DFT results

| crystal | space group | system | theory | DOS within ~0.4 eV of EF [states/eV per atom] |
|---|---|---|---|---|
| tetragonal CaZn2Al2 | I4/mmm, #139 | - | LDA | 0.355 |
| tetragonal La2ZnIn | P4/mmm, #123 | neutral indium-on-zinc antisite (InZn), calculated in a cell of 32 atoms | PBEsol | 0.872 |
| PtTe2 | P-3m1 | - | HSE06 | 0.286 |
| TaNb3As2P2 | C2 | Se substituting for P, 12.5% Se | PBEsol | 0.270 |